Simulation summary

[r2SCAN+D3(BJ)] MoWSSe₂Te (P3m1), under biaxial strain of +1% in the (0001) plane: relative change in the (0001) interplanar spacing = -0.427 %
[DFT-r2SCAN] Zn₂Ni₂NbTi (P3̄m1), under biaxial strain of -1.5% in the (0001) plane: relative change in the (0001) interplanar spacing = 1.005 %
[DFT-PBEsol] AlCu₄Ni₂ (R3m), under biaxial strain of -2.4% in the (0001) plane: relative change in the (0001) interplanar spacing = 1.550 %
[DFT-r2SCAN] Ga₂In₂PSb₃ (P3m1), under biaxial strain of -0.8% in the (0001) plane: relative change in the (0001) interplanar spacing = 0.359 %